Q: What does HSE06 ΔSCF on r2SCAN geometries give for an In atom (with a share of the trapped electrons; neighbours O at 2.12, 2.12, 2.13 and 2.58 Å; nearest metal In at 2.73 Å; 4.97 Å from the defect) at interstitial H (charge -1; as a hydroxyl; nearest metals In at 2.7 Å, In at 2.8 Å, In at 2.9 Å, Ga at 2.9 Å and Ga at 2.9 Å) in amorphous In-Ga-Zn-O (In:Ga:Zn = 2:1:1) (remark: not checked against measurements; a learned potential made the glass; metals trap two of the electrons, and in HSE06 such forms are almost never as stable as charge +1; includes a lasting rearrangement of the glass; without the cell's charged background, about 0.2 eV higher per unit of positive charge)?
A: The In 3d binding energy relative to the average for indium in the defect-free film is -0.38 eV.

Task: estimate the PBEsol ΔSCF on r2SCAN geometries result for an indium–oxygen divacancy (V_{In}–V_{O}) in ZnGaInO4 (space group P2/m, #10) (Ga and Zn ordered in rows, charge -1, on the O site with 1 Zn at 1.98 Å and 3 In at 2.15 to 2.17 Å and the In site with 6 O at 2.15 to 2.21 Å, atom: In with 6 O at 2.06 to 2.32 Å, 3.2 Å from the defect) (remark: such values missed their lab check, which had only other elements).
Answer: indium 3d core-electron binding energy minus its value at the same site in the defect-free lattice -0.76 eV and In 3d BE shift referenced to the mean over In sites in the pristine host -0.78 eV